Computed values

Q: What does TASK give for mercury zinc sulfide (HgZnS₂) [Pmc2₁]?
A: The hole mass (harmonic mean over directions) is 0.432 m_e.

Task: estimate the optB88-vdW result for a sheet of HfPt4S4Se6 [Cm] (1 layer).
Answer: hole mass (harmonic mean over directions) 0.246 m_e